We ran r²SCAN ΔSCF on r²SCAN+rVV10 geometries on a surface Rh atom (bonded to H and 9 Rh; level with the adsorbate-free surface's top heavy atom; one of 4 alike) beside reacted SiH3 (split into SiH (on Rh) and 2 × H (on Rh)) on bare Rh(111) surface (coverage 1.01 per nm²) (remark: its lab check passed, but had no case like this; other products may be lower) and found that its binding energy E_b of the rhodium 3d5/2 level with respect to the Fermi energy after calibration to one experimental line is 306.82 eV, its E_B(Rh 3d5/2) − E_B(substrate Rh 3d5/2) is -0.40 eV, its initial-state component of the Rh 3d5/2 binding energy shift with respect to the substrate line is -0.45 eV and its Rh 3d5/2 final-state shift vs. the substrate line is 0.05 eV.